Computed values

At the HSE06 ΔSCF on r2SCAN+rVV10 geometries level, a surface Al atom (bonded to 4 O, and to O of the adsorbate; 1.7 Å below the adsorbate-free surface's top heavy atom) beside intact adsorbed AlMe2(OiPr) on a-Al2O3 with OH coverage of 7.2 nm⁻² (coverage 0.90 per nm²) (remark: its lab check passed, but had no case like this; one small patch, and a learned potential made the glass; the surface is metastable, as it has a lower form; its calibration, in a metal, may not carry over; a bond of the surface opens) shows a core-level Al 2p3/2 binding energy (from the vacuum level of the adsorbate-free surface, calibrated to one measured line) of 79.76 eV.